r2SCAN predicts that rutile-type PdF2 (P42/mnm) (remark: doubtful: a missing or small moment may come from starting with too little spin, or none) has a density of electronic states g(E) within roughly 0.2 eV on either side of the Fermi level of 0.850 states/eV per atom.

PBEsol gives cubic InOSc3 (Pm-3m, cubic) (uniaxially strained by +0.5% along [111]) a density of electronic states g(E) within roughly 0.2 eV on either side of the Fermi level of 0.636 states/eV per atom, a strain energy of 0.210 meV/atom and a uniaxial tensile stress (negative in compression) of 0.880 GPa.

SOGGA11 predicts that monoclinic Cr5NiTe8 (P2/m, monoclinic) has a density of electronic states g(E) within roughly 0.4 eV on either side of the Fermi level of 0.534 states/eV per atom, a spin polarization near the Fermi level of 36.86 % and a highest spin moment of any atom of 2.886 μB.

r2SCAN predicts that monoclinic F6MgV (C2/m, monoclinic) has a cell volume per atom of 13 Å^3/atom.

PET-MAD-S 1.6 (machine-learned potential) predicts that CaAg4P2 (R-3m) has a lowest optical-branch frequency at the BZ center (negative for an imaginary mode) of 54.46 cm⁻¹.

PET-MAD-S 1.6 (machine-learned potential) predicts that Ta2TiSiC4 (P3m1) has a cell volume per atom of 13 Å^3/atom.

r2SCAN+rVV10 predicts that Nb4WCr3N4 (Amm2) (remark: doubtful: it includes the strain energy of another functional's geometry) has an E_form of -0.9 eV per atom.

LDA gives cubic GeLa3N (Pm-3m, cubic) a density of electronic states g(E) within roughly 0.2 eV on either side of the Fermi level of 0.634 states/eV per atom.